Bi3As5Te6 (Pm), -2% biaxial strain in the (001) plane by r2SCAN => distance from Bi to its farthest first-shell neighbor 3.236 Å, out-of-plane strain ε<sub>⊥</sub> for the (001) orientation 3.458 %
In7GaAs4Bi4 (Pm), -1% uniaxial strain along [010] by r2SCAN => distance from Bi to its farthest first-shell neighbor 2.928 Å, avg. transverse strain ε<sub>T</sub> 0.291 %
dibismuth tritelluride (C2/m, no. 12), 2 GPa by rev-vdW-DF2 => distance from Bi to its farthest first-shell neighbor 3.316 Å, volumetric strain -5.930 %